Simulation summary

HSE06 predicts that polar orthorhombic ZrO2 doped with 3.12% Sr (cation-site basis) with both compensating (1.56%) and uncompensated (3.12%) vacancies on the O sites (stress-free, one quasi-random Zr31SrO61 cell) (remark: not checked against measurements) has an orientationally averaged static dielectric constant, clamped cell of 25.7, an orientationally averaged ε∞ of 4.98, a κ along the long axis a (static, fixed strain) of 21.5, a constant-strain static dielectric constant, b-axis component of 26.4 and a polar-axis (c) static dielectric constant, strain-clamped of 29.0.

HSE06 predicts that W on Hf's site next to a vacancy of O in monoclinic HfO2 (P21/c) (charge -2, spin 1, on the O site with 3 Hf at a mean 2.08 Å, about C1 symmetry, nucleus: O with 3 Hf at 2.08 to 2.22 Å and 1 W at 2.18 Å, 2.18 Å from the atom with the most spin) (remark: the ground state is unsure) has an isotropic hyperfine parameter a for ¹⁷O of -0.04 MHz, a ¹⁷O anisotropic hfi parameter (A∥ − a)/2 of -3.17 MHz, a ¹⁷O quadrupole coupling constant of -1.89 MHz, a quadrupole asymmetry parameter of 0.83, a spin density integrated over the atom's Voronoi cell of 0.074 electrons and a Np↑ − Np↓ in the atom's PAW sphere of 0.017 electrons.

r²SCAN+rVV10 on rescaled rev-vdW-DF2 geometries predicts that Sc in place of one Al atom 4.1 Å below the Al/Co-terminated CoAl(110) surface (remark: the same calculation in rev-vdW-DF2 missed its lab check on pure metals; the slab may have a lower magnetic state) has a reaction energy ΔE for host + Sc(s) → Sc-substituted host + Al(s) of 0.93 eV.

HSE06 on r²SCAN geometries gives N substituting for C at the Lomer dislocation in carbon (C) (Fd-3m, #227) (Burgers vector 1/2⟨110⟩, line along ⟨110⟩, glide plane (001), core structure: 5/7 ring, one defect per 10.1 Å of line) (remark: not checked against measurements; the crystal between the cell's cores is strongly sheared) a ground-state charge of the core-segregated defect with EF at the middle of the band gap of 0.00 e, a stable q (bulk site, EF − EV = Eg/2) of 1 e, a core-site defect level (+1/0) above bulk Ev of 1.68 eV, a core-site defect level (0/-1) above bulk Ev of 3.45 eV, a Fermi level above the bulk VBM at which the defect in the bulk changes between charge states +1 and 0 of 3.43 eV and a Fermi level above the bulk VBM at which the defect in the bulk changes between charge states 0 and -1 of 4.57 eV.

r²SCAN gives an O atom (bonded to 1 In and 3 Ga; 3.60 Å from the defect) at an O vacancy (charge +2; the missing O was bonded to 1 In and 2 Ga; nearest metals Ga at 2.2 Å, Ga at 2.4 Å, Ga at 2.8 Å, Ga at 2.8 Å and In at 2.9 Å) in amorphous In-Ga oxide (In:Ga = 1:5) (remark: not checked against measurements; a learned potential made the glass; without the cell's charged background, about 0.2 eV higher per unit of positive charge; with the core hole its sign may differ) an initial-state O 1s binding energy relative to the average for oxygen in the defect-free film of -0.29 eV and an initial-state ΔBE(O 1s) vs. the same atom without the defect of 0.06 eV.

HSE06 gives Ca incorporated on the Al sublattice neighboring Ca incorporated on the Al sublattice in w-aluminium nitride (charge 0, spin 1, about C1 symmetry, nucleus: Al with 4 N at 1.84 to 1.89 Å, 1.84 Å from the atom with the most spin, mean of 2 alike) (remark: the isotropic part lacks core polarization) a principal ²⁷Al hyperfine coupling of smallest magnitude of -13.4 MHz, a principal ²⁷Al hyperfine coupling of second-largest magnitude of -14.7 MHz and an aluminum-27 A-tensor principal value with the largest magnitude of -15.3 MHz.

PBEsol ΔSCF on HSE06 geometries predicts that a Hf atom (bonded to 6 O at 1.98 to 2.37 Å; 5.6 Å from the defect's centre; 1.3 Å into the amorphous HfO2 from the interface) at an O vacancy with added H (charge +3; 4.2 Å into the amorphous InGa3Zn2O8 from the interface) in a stack of amorphous HfO2/amorphous InGa3Zn2O8 heterostructure (remark: atoms' shifts narrowly missed their lab check; one small model of the interface; includes a wider rearrangement of the stack; atoms move off their sites; the passivant doesn't stay bonded at the defect; the frozen core made Hf's shifts 21% too large in test molecules) has a core-level shift (CLS) of Hf 4f from its mean binding energy inside the pristine (defect-free) amorphous HfO2 of 0.32 eV, an initial-state part of ΔEB(Hf 4f) w.r.t. the mean EB of interior sites in amorphous HfO2 with the defect absent of 0.30 eV and a screening contribution to the Hf 4f binding-energy shift with respect to the average inside the a-HfO2 without the defect of 0.02 eV.

r²SCAN predicts that a Zn atom (bonded to 5 O; 3.89 Å from the defect) at interstitial H (charge -1; as a hydroxyl; nearest metals Ga at 2.4 Å, Ga at 2.4 Å, Zn at 2.6 Å, Ga at 3.2 Å and Ga at 3.3 Å) in a-InGaZnO4 (cooling rate 3 K/ps) (remark: not checked against measurements; a learned potential made the glass; it may ionize in a larger cell; metals trap two of the electrons, and in HSE06 such forms are almost never as stable as charge +1; without the cell's charged background, about 0.2 eV higher per unit of positive charge; with the core hole its sign may differ) has an initial-state Zn 1s binding energy relative to the average for zinc in the defect-free film of 0.01 eV and an initial-state ΔBE(Zn 1s) vs. the same atom without the defect of 0.17 eV.

r²SCAN on HSE06 geometries gives Sn incorporated on the Si sublattice neighboring Sn incorporated on the Si sublattice in quartz (silicon(IV) oxide) (P3221, #154) (charge -1, spin 1/2, about C1 symmetry, nucleus: O with 1 Si at 1.59 Å and 1 Sn at 1.95 Å, 3.35 Å from the atom with the most spin) (remark: a lower, rearranged state exists) a ¹⁷O quadrupole coupling constant of -4.74 MHz and a spin density integrated over the atom's Voronoi cell of 0.027 electrons.

HSE06 ΔSCF on r²SCAN+rVV10 geometries gives a C atom (in C9H17N2Zr; bonded to 3 H and N; one of 4 alike) of the adsorbed product of the step O-H* + ZrCp(NMe2)3 → O-Zr(C5H5)(NMe2)2* + HNMe2 on ZnO(0001) (wurtzite, hydroxylated, 5.6 bridging OH/nm²) (coverage 0.92 per nm²) (remark: not checked against measurements; the slab has an unscreened polarization field; the product may have lower forms) a shift in C 1s binding energy from that of C bonded to 3 H and N in tris(dimethylamido)cyclopentadienylzirconium vapour of -2.58 eV.

r²SCAN predicts that cation-anion co-doped HfO2 (Al on 3.12% of metal sites, H on 1.56% of anion sites) in the antipolar orthorhombic Pbca phase (stress-free, one quasi-random Hf31AlO63H cell) (remark: not checked against measurements) has a computed band-gap energy (counting any defect levels) of 4.77 eV.

harmonic transition-state theory on RPBE//rev-vdW-DF2 predicts that the reaction CH2C(O)CHC(CH2)O* + O* → CH2C(O)CHC(CH)O* + OH* on the Rh(100) surface has a log10 of the forward rate coefficient in s⁻¹ per surface site at 200 °C, for unit coverages of the reactants of 0.2, a log10 of the forward rate coefficient in s⁻¹ per surface site at 300 °C, for unit coverages of the reactants of 2.4, a log10 of the forward rate coefficient in s⁻¹ per surface site at 400 °C, for unit coverages of the reactants of 3.9 and a base-10 logarithm of the per-site reverse rate constant in s⁻¹ at 300 °C and unit coverages of 2.9.

harmonic transition-state theory on rev-vdW-DF2 gives the formation of CH3CH2O* and H* from CH3CH2OH* on the Mo(110) slab with Cp preadsorbed at a surface density of 2.3 nm⁻² (1.75 nm² cell) (remark: this method missed its lab check on clean surfaces' barriers; any barrier to entering the layer is left out) a log10 of the reactive sticking probability at 300 °C, assuming no blocking by the layer of 0.0.

HSE06 gives Zr incorporated on the Al sublattice neighboring La incorporated on the Al sublattice in alpha-aluminum(III) oxide (charge 0, spin 1/2, about C3 symmetry, nucleus: Zr with 6 O at 2.08 to 2.13 Å, part of the defect and with the most spin) a spin density integrated over the atom's Voronoi cell of 0.616 electrons, a s-projected spin magnetization within the atom's PAW sphere of 0.055 electrons, a Np↑ − Np↓ in the atom's PAW sphere of -0.003 electrons, a d-orbital spin population in the atom's PAW sphere of 0.476 electrons and an atomic f spin population ρf (PAW sphere) of 0.001 electrons.

r²SCAN with half a core hole gives an O atom (neighbours Zn at 1.85 Å (which has 3 O), Zn at 1.97 Å (4 O), In at 2.11 Å (5 O), In at 2.46 Å (6 O)) in amorphous indium zinc oxide with an atomic In:Zn ratio of 1:2 (defect-free, quenched sample 7, rearranged to a lower form, 1 eV broadening, energy scale calibrated to ZnO's measured peak) (remark: not checked against measurements; a learned potential made the glass) an O K-edge XAS peak cross-section (1st of 2 peaks) of 0.75 Mb and an O K-edge absorption cross section at the 2nd of 2 peaks of 1.04 Mb.

r²SCAN gives an O atom (of a hydroxyl; neighbours In at 2.21 Å (which has 5 O), In at 2.25 Å (6 O), In at 2.45 Å (6 O); H at 0.975 Å; 0.98 Å from the defect) at interstitial H (charge +1; as a hydroxyl; nearest metals In at 2.6 Å, In at 2.6 Å, In at 2.6 Å, In at 2.7 Å and Zn at 2.8 Å) in amorphous In-Zn oxide (In:Zn = 2:1) (remark: such values missed their lab check; a learned potential made the glass; includes a lasting rearrangement of the glass) a ¹⁷O NMR quadrupolar coupling parameter C_Q of -6.36 MHz and a η (EFG) of 0.33.

HSE06 gives extra O atom at an interstitial site near the amorphous HfO2/amorphous SiO2 interface (2.1 Å into the amorphous HfO2 from interface 2, bonded to 1 Hf + 1 Si at charge 0, bonded to 2 Hf + 1 Si at charge -2) (remark: one site in one model; a metastable level; the defect moves or rebonds away from this site; its depth differs with its charge; this method missed its lab check) a (0/-1) charge transition level above the VBM of amorphous HfO2 of 2.15 eV, a conduction band minimum of amorphous HfO2 minus the (0/-1) charge transition level of 3.41 eV, a (0/-1) charge transition level above the VBM of amorphous SiO2 of 2.62 eV and a conduction band minimum of amorphous SiO2 minus the (0/-1) charge transition level of 4.85 eV.

spin-polarized r²SCAN+rVV10 on geometries relaxed without spin gives an MFM capacitor at V = 0 (film: Pca21 Hf0.5Zr0.5O2 (001), both electrodes: TiN (111) with Ti termination) (8 cation planes thick, ordered alloy, rock-salt TiN strained to fit the film, abrupt single-domain model, polarization counted from cubic fluorite, with W in place of all the outermost cations and 1 O added for each outermost cation at its top interface, polarized toward the top interface) (remark: the same calculation in HSE06 missed its lab check; sensitive to spin) an electron SBH at the interface on the tail side of the polarization vector of 1.09 eV, an electron Schottky barrier height with polarization pointing toward the interface of 2.35 eV, an EF − EV at the interface that the polarisation points away from of 3.58 eV and an EF − EV at the interface that the polarisation points towards of 2.31 eV.

DD-r²SCAN gives N incorporated on the O sublattice neighboring Ga incorporated on the Mg sublattice in rock-salt magnesium monoxide (in its lowest form at each charge) (remark: the supercell may bias an open shell's anisotropy; not checked against measurements) a biaxial strain coefficient of the defect formation energy ((001) plane, tensile positive), lowest value over all orientations, charge state +1, Fermi energy at the valence-band edge of -47 meV/%, an upper bound over defect orientations of the formation energy change per unit tensile biaxial strain in the (001) plane, charge +1, Fermi level at VBM of -25 meV/%, a rate of change of the formation energy with uniaxial-stress tensile strain along [110], q = +1, Fermi energy at the valence band edge, lowest value over orientations of -57 meV/% and a max. dE_f/dε over orientations (uniaxial stress ∥ [110], tensile ε > 0, q = +1, EF = E_VBM) of 13 meV/%.

r²SCAN with half a core hole gives an O atom (neighbours Ga at 1.88 Å (which has 4 O), Zn at 1.98 Å (4 O), Zn at 2.15 Å (5 O), In at 2.23 Å (6 O)) in In-Ga-Zn oxide (amorphous, 2:1:1 metal atomic ratio) (defect-free, quenched sample 8, 1 eV broadening, energy scale calibrated to ZnO's measured peak) (remark: not checked against measurements; a learned potential made the glass) an O K-edge XAS peak cross-section (1st of 3 peaks) of 1.25 Mb, an O K-edge absorption cross section at the 2nd of 3 peaks of 1.17 Mb and a maximum cross-section of the 3rd of 3 peaks in the O K-edge absorption spectrum of 0.71 Mb.

ωB97X-D3(BJ) gives the pre-reaction complex for the gas-phase abstraction reaction CoH(PF3)4 + CH3 → Co(PF3)4 + CH4 (doublet) an interatomic distance R(Co-H) for the bond cleaved during the reaction of 1.48 Å, a MBO(Co–H) for the bond broken during the reaction of 0.65, a r(C–H) for the bond made in the reaction of 4.59 Å and a Mayer bond order of the new C–H bond made by the reaction of 0.00.

DD-PBE0 on HSE06 geometries gives interstitial Ta in zinc-blende GaAs (F-43m) (charge +2, spin 3/2, about Td symmetry, nucleus: Ga with 4 As at 2.45 to 2.46 Å, 8.39 Å from the atom with the most spin, mean of 24 alike) (remark: the isotropic part lacks core polarization) an isotropic hf interaction constant a of ⁶⁹Ga of 1.48 MHz and a ⁶⁹Ga anisotropic hyperfine parameter b (A∥ = a + 2b) of 0.13 MHz.

r²SCAN+rVV10 predicts that the reaction Ta-N + HBr → Ta-Br + H-N of one molecule with one Ta-N bond in Ta3N5 with an amorphous structure (at one 1.93 Å bond picked for a low transition state, with the attacked Ta bonded to 6 N, and the leaving N to 2 Ta at an angle of 145° to the bond) (remark: this method missed its lab check on reaction energies; a learned potential made the glass; other bonds change too; the search is unsure in glasses with a metal; the molecule falls apart with no barrier; the attacked bond doesn't fully break) has a Gibbs free energy of reaction at 25 °C with each gas at 1 bar of 0.68 eV, a Gibbs free energy of reaction at 400 °C with each gas at 1 bar of 1.32 eV and a Gibbs free energy of reaction at 900 °C with each gas at 1 bar of 2.15 eV.

r²SCAN with HSE06 band edges predicts that Re incorporated on the Al sublattice in Al7BN8 (Cm, #8) (an ordered alloy, on the 4b site with 4 N neighbours at a mean 1.90 Å, in the growth that favours it most, with chemical potentials relative to the elements of 0 eV for Re and -2.23 eV for Al) (remark: the host itself is unstable; the chemical potentials are unsure; an unsure finite-size correction; not checked against measurements) has an E_f(q = +4, EF = E_VBM) of -3.42 eV, an E_f(q = +3, EF = E_VBM) of -2.75 eV, an E_f(q = -3, EF = E_VBM) of 17.32 eV and an E_f(q = -4, EF = E_VBM) of 23.05 eV.